First-principles data

According to r²SCAN on r²SCAN+rVV10 geometries, a freestanding (100)-oriented tetragonal ZrO₂ (P42/nmc) thin film with a thickness of 8 cation layers (Miller indices referred to a 3.6 × 3.6 × 5.2 Å cell, 2 H₂O adsorbed per 37 Å² surface cell on each side) (remark: not checked against measurements; sensitive to the arrangement of H) has an unsigned vacuum potential jump ΔV_vac between opposite faces of 0.00 eV.

According to PBEsol on r²SCAN+rVV10 geometries, a freestanding (100)-oriented antipolar Pbca Hf₀.₅Zr₀.₅O₂ thin film with a thickness of 6 cation layers (hkl relative to a 10.0 Å × 5.2 Å × 5.1 Å cell, alternating Hf and Zr cation planes, each surface covered with 2 H₂O per 27 Å² cell) (remark: not checked against measurements; sensitive to the arrangement of H) has an unsigned vacuum potential jump ΔV_vac between opposite faces of 0.00 eV.